{"formula": "[Rh(C2H3N3)(OH)(H2O)4]²⁺ in aqueous solution", "case": "octahedral, singlet, ligand bound by 1 ring N, protonated at ring N; ligand, in any protonation state: 1,2,4-triazole", "xc": "ωB97M-V/SMD//B3LYP-D4 with no outer waters", "Rh IAO atomic charge [e]": 1.34, "intrinsic atomic orbital charge on the 1,2,4-triazole ligand [e]": 0.40, "average IAO charge per water ligand [e]": 0.20, "hydroxo ligand charge q(OH) from IAO population analysis [e]": -0.52, "most positive H atomic charge (IAO) [e]": 0.449}